crystal	space group	case	functional	result
GaNi$_5$Se$_2$	I4/mmm, tetragonal	-	r2SCAN meta-GGA	electronic density of states near the Fermi level (within about 0.2 eV) 0.513 states/eV per atom
Co$_2$Ni$_3$Pt$_5$	C2/m, monoclinic	-	DFT (PBEsol)	electronic density of states near the Fermi level (within about 0.2 eV) 1.272 states/eV per atom; near-E$_F$ spin polarization -55.52 %; highest spin moment of any atom 1.906 μB
Au$_2$Ga$_2$Sr	P4/nmm, tetragonal	at 4 GPa	DFT (PBEsol)	electronic density of states near the Fermi level (within about 0.2 eV) 0.424 states/eV per atom
Al$_3$InNSb$_3$	Pmm2, orthorhombic	-	DFT (PBEsol)	electronic density of states near the Fermi level (within about 0.2 eV) 0.165 states/eV per atom; ν$_H$ 0.357; v$_L$ (polycrystal) 4.209 km s⁻¹; speed of sound (shear waves, polycrystal) 1.984 km s⁻¹; elastic-constant Debye temperature T$_D$ 231.3 K
TaW6Cu	P4/mmm	-	HSE06 hybrid DFT	electronic density of states near the Fermi level (within about 0.2 eV) 0.322 states/eV per atom
In$_3$Ti$_5$	Cmmm, orthorhombic	-	r2SCAN meta-GGA	electronic density of states near the Fermi level (within about 0.2 eV) 1.100 states/eV per atom; shear modulus (VRH average) 49.35 GPa; Hill-averaged Young's modulus 128.4 GPa; ν$_H$ 0.301; v$_L$ (polycrystal) 5.158 km s⁻¹; speed of sound (shear waves, polycrystal) 2.751 km s⁻¹
ordered Sn$_{0.5}$Ge$_{0.25}$Si$_{0.25}$	R$\bar{3}$m, rhombohedral	-	HSE06 hybrid DFT	electronic density of states near the Fermi level (within about 0.2 eV) 0.082 states/eV per atom
AuInMn	I4mm, tetragonal	-	rMS-RPBEl	electronic density of states near the Fermi level (within about 0.2 eV) 0.438 states/eV per atom; mean Fermi speed 6.311 10⁵ m/s; near-E$_F$ spin polarization -38.60 %; highest spin moment of any atom 3.852 μB
Co$_2$IrNb	Amm2, orthorhombic	+1% uniaxial deformation along [010]	mBEEF	electronic density of states near the Fermi level (within about 0.2 eV) 0.730 states/eV per atom
V5MnSi2	P-4m2	-	AM05	electronic density of states near the Fermi level (within about 0.2 eV) 0.715 states/eV per atom
Ca$_3$IrO$_6$	Fm$\bar{3}$m, cubic	-	DFT-LDA	electronic density of states near the Fermi level (within about 0.2 eV) 0.654 states/eV per atom; highest spin moment of any atom 0.000 μB
CaAlF6	Fm-3m	-	DFT (PBEsol)	electronic density of states near the Fermi level (within about 0.2 eV) 1.375 states/eV per atom